1. gaseous [GeEt2]2: PBE0-D3(BJ) distance from the central Ge to the ligand C atom 1.974 Å, IAO charge on the central Ge 0.38 e, QTAIM atomic charge q(Ge) at the central atom 0.69 e, interatomic distance between the two central atoms 2.293 Å
2. gaseous GeMe3(NC4H8)⁺, doublet, cation of: trimethyl(pyrrolidino)germane: ωB97X-D3(BJ) Ge(center)–C(ligand) distance 1.930 Å, r(Ge-N) 1.972 Å, θ_min(C–Ge–C) 115 °, largest ∠C–Ge–C 116 °, smallest C–Ge–N bond angle 101 °, widest C–Ge–N angle 104 °
3. gaseous GeMeBr3⁻, doublet, anion of: tribromo(methyl)germane: ωB97X-D3(BJ) r(Ge-C) 1.967 Å, shortest center-to-ligand Ge-Br distance 2.405 Å, maximum Ge–Br distance (central atom to ligand) 2.535 Å, θ_min(Br–Ge–Br) 106 °, largest ∠Br–Ge–Br 142 °, smallest Br–Ge–C bond angle 97 °
4. gaseous GeMe3(SH): PBE0-D3(BJ) distance from the central Ge to the ligand C atom 1.946 Å, distance from the central Ge to the ligand S atom 2.242 Å, IAO charge on the central Ge 0.97 e, QTAIM atomic charge q(Ge) at the central atom 1.59 e